First-principles data

We ran r2SCAN meta-GGA on ZnIrNi2 (Pmm2, orthorhombic) and found that its interband ε2 at 3 eV is 15 and its interband ε2 at 5 eV is 6.7.
We ran r²SCAN+rVV10 on Sc(OH)I2·5H2O (P-1) and found that its nearest-neighbour O–H distance is 0.97 Å, its nearest-neighbour Sc–O distance is 2.06 Å and its nearest-neighbour H–I distance is 2.47 Å.
We ran r2SCAN meta-GGA on MgIrP (P21/c) and found that its ρλ along the worst axis is 80.0 ×10⁻¹⁶ Ω m².
We ran r²SCAN+rVV10 shifted to the HSE06 gap on NpCaCsCl6 (P-31c, trigonal) and found that its refractive index for 589 nm light polarised normal to the c axis is 1.62 and its n (E ∥ c, λ = 589 nm) is 1.60.
We ran r²SCAN+U on NiLa4LiO8 (Cmmm, orthorhombic) and found that its mean Bader charge on lithium atoms is 0.89 e, its mean Bader charge on lanthanum atoms is 2.11 e, its mean Bader charge on nickel atoms is 1.38 e and its mean Bader charge on oxygen atoms is -1.34 e.
When ZnFeP2O8 (P21/m, monoclinic) is calculated with r²SCAN+U, the zinc 3d density of states at the Fermi energy per eV per zinc atom is 0.19, the iron 3d density of states at the Fermi energy per eV per iron atom is 0.19, the phosphorus 3p density of states at the Fermi energy per eV per phosphorus atom is 0.005 and the oxygen 2p density of states at the Fermi energy per eV per oxygen atom is 0.31.
We ran r²SCAN+rVV10 on RbAtF (I4/mmm, tetragonal) and found that its Rb 4p electron count per atom (filled states) is 6.0, its Rb 4p-band center vs. VBM (occupied states) is -10.56 eV, its At 6p electron count per atom (filled states) is 4.9, its At 6p-band center vs. VBM (occupied states) is -2.22 eV, its F 2p electron count per atom (filled states) is 5.8 and its F 2p-band center vs. VBM (occupied states) is -3.66 eV.
When Ga4AuSc5 (P4/mmm, tetragonal) is calculated with r2SCAN meta-GGA, the ρλ along the worst axis is 64.0 ×10⁻¹⁶ Ω m².
We ran HSE06 hybrid DFT on Mg2(BO3)F (R-3c) and found that its theoretical bandgap is 6.20 eV.
When Ga10Os3Er2 (P4/mbm, tetragonal) is calculated with r2SCAN meta-GGA, the mean Bader charge on erbium atoms is 1.56 e, the mean Bader charge on osmium atoms is -1.25 e and the mean Bader charge on gallium atoms is 0.06 e.
We ran r2SCAN meta-GGA on Fe2YbSi2 (I4/mmm, tetragonal) and found that its ρλ along the worst axis is 15.3 ×10⁻¹⁶ Ω m² and its charge-current spin polarization Pj is 52 %.
We ran r2SCAN meta-GGA on Sn2Ti8C3N3 (P-3m1, trigonal) and found that its Ti 3d electron count per atom (filled states) is 2.7, its Ti 3d-band center vs. EF (occupied states) is -3.19 eV, its Sn 5s electron count per atom (filled states) is 1.4, its Sn 5s-band center vs. EF (occupied states) is -8.10 eV, its Sn 5p electron count per atom (filled states) is 2.8 and its Sn 5p-band center vs. EF (occupied states) is -4.06 eV.
When BiY4As2 (Cmcm, orthorhombic) is calculated with r²SCAN+rVV10, the Vzz at the Bi nucleus is -26.6 ×10²¹ V/m², the (Vxx − Vyy)/Vzz at the Bi site is 0.79, the absolute value of the nuclear quadrupole coupling constant of bismuth is 272 MHz, the highest nuclear quadrupole resonance frequency of bismuth is 42.9 MHz, the Vzz at the As nucleus is -1.70 ×10²¹ V/m² and the (Vxx − Vyy)/Vzz at the As site is 0.21.
We ran r²SCAN+rVV10 shifted to the HSE06 gap on BaLa2Se4 (Pnma) and found that its theoretical energy difference ΔE (absorption onset minus band gap) is 0.59 eV, its direct absorption edge (α = 10 μm⁻¹) is 3.26 eV, its direct optical absorption coefficient α at λ = 589 nm is 0.00 per μm and its ideal PCE at 0.5 μm absorber thickness (direct transitions only) is 6.7 %.
When BiAu2Sc2 (P4/mbm, tetragonal) is calculated with r2SCAN meta-GGA (remark: metallic, and in good metals electrons carry most of the heat), the Pugh's ductility index (B/G) is 4.68, the longitudinal sound velocity vL is 3.36 km/s, the transverse elastic wave velocity vt is 1.37 km/s, the average elastic wave velocity vm is 1.55 km/s, the TD is 166 K and the lower limit of lattice thermal conductivity is 0.44 W/mK.
When alpha-W2HoKO8 is calculated with HSE06 hybrid DFT (remark: 4f levels left out), the theoretical bandgap is 5.15 eV.
When CaBaGeO4 (P21/m, monoclinic) is calculated with r2SCAN meta-GGA, the C11 is 128 GPa, the C12 is 26.4 GPa, the C13 is 55.6 GPa, the C22 is 90.0 GPa, the C23 is 33.9 GPa and the C33 is 161 GPa.
We ran r2SCAN meta-GGA on Ni4HfSi2 (P42/mnm, tetragonal) and found that its theoretical E_gap with SO coupling is 0.00 eV.
When CrSbSe3 (Pnma) is calculated with r²SCAN+rVV10, the absolute value of the nuclear quadrupole coupling constant of antimony is 239 MHz and the highest nuclear quadrupole resonance frequency of antimony is 71.3 MHz.
We ran r2SCAN meta-GGA on D019 Fe3Sn (P63/mmc) and found that its ωp is 5.13 eV, its √⟨v_F²⟩ is 5.07 ×10⁵ m/s, its ρλ is 11.9 ×10⁻¹⁶ Ω m², its minimum plasma frequency is 4.96 eV, its largest principal plasma frequency is 5.46 eV and its product of bulk resistivity and mean free path (ρ0λ) along the optimal axis is 9.90 ×10⁻¹⁶ Ω m².
We ran r²SCAN with spin–orbit coupling on TaFeNi2 (P4/mmm) and found that its magnetocrystalline anisotropy K is -1.76 MJ/m³, its magnetocrystalline anisotropy energy is -0.54 meV per magnetic atom and its spin magnetization is 0.22 T.
We ran r²SCAN+rVV10 on C3H6N8O (P21/c, monoclinic) and found that its formation energy is -0.12 eV/atom.
We ran r2SCAN meta-GGA on V2TaB4 (Immm, orthorhombic) and found that its Ta 5d electron count per atom (filled states) is 3.9, its Ta 5d-band center vs. EF (occupied states) is -4.85 eV, its V 3d electron count per atom (filled states) is 3.9, its V 3d-band center vs. EF (occupied states) is -2.70 eV, its B 2p electron count per atom (filled states) is 2.6 and its B 2p-band center vs. EF (occupied states) is -5.50 eV.
We ran r²SCAN+rVV10 on AgH3F6 (P-1, triclinic) and found that its electron effective mass is 3.50 mₑ.
When Hf6ON (R-3, rhombohedral) is calculated with r2SCAN meta-GGA, the spectral reflectance R(λ) at 450 nm is 47 %, the spectral reflectance R(λ) at 550 nm is 47 %, the spectral reflectance R(λ) at 633 nm is 49 % and the spectral reflectance R(λ) at 650 nm is 50 %.
We ran r2SCAN meta-GGA on La5Sn3P (P63/mcm) and found that its Sn 5p electron count per atom (filled states) is 3.1, its Sn 5p-band center vs. EF (occupied states) is -1.30 eV, its P 3p electron count per atom (filled states) is 3.7 and its P 3p-band center vs. EF (occupied states) is -2.41 eV.
We ran r2SCAN meta-GGA on IrCoZr2 (Amm2, orthorhombic) and found that its mean Bader charge on zirconium atoms is 1.54 e, its mean Bader charge on cobalt atoms is -1.13 e and its mean Bader charge on iridium atoms is -1.96 e.
We ran HSE06 hybrid DFT on CsCaUBr6 (P-31c) and found that its theoretical direct band gap is 3.33 eV.
We ran r²SCAN+rVV10 on Sn2GeS4 (P21/c, monoclinic) and found that its valence band DOS mass is 2.3 mₑ, its effective density of states at the valence band edge at 300 K is 8.7e+19 cm^-3 and its valence-band separation Ev1 − Ev2 is 0.04 eV.
We ran r2SCAN meta-GGA on cubic perovskite CsCaF3 (Pm-3m) and found that its Vzz at the Cs nucleus is 0.00 ×10²¹ V/m², its Vzz at the Ca nucleus is 0.00 ×10²¹ V/m², its Vzz at the F nucleus is 1.25 ×10²¹ V/m² and its (Vxx − Vyy)/Vzz at the F site is 0.00.
When La2Pt8Sn (Amm2) is calculated with r2SCAN meta-GGA, the Vzz at the La nucleus is -6.87 ×10²¹ V/m², the (Vxx − Vyy)/Vzz at the La site is 0.48, the absolute value of the nuclear quadrupole coupling constant of lanthanum is 34.2 MHz, the highest nuclear quadrupole resonance frequency of lanthanum is 7.16 MHz, the Vzz at the Sn nucleus is -13.0 ×10²¹ V/m² and the (Vxx − Vyy)/Vzz at the Sn site is 0.53.
We ran r²SCAN+rVV10 on Ag3At2Cl (Imm2, orthorhombic) and found that its average volume per atom is 28.7 A^3/atom.